Calculated properties

Compound; Space group; System; Functional; Remark; Net spin moment of the cell [μB]; Largest spin moment on one atom [μB]
Sr2ScRuO6; #12; neutral oxygen vacancy (5-fold site), 30-atom cell; TASK; not the ground state; 9; 2.499
SrZnCl4; #15; substitutional indium on the zinc site, 1 in 4; WC; -; 1; 0.265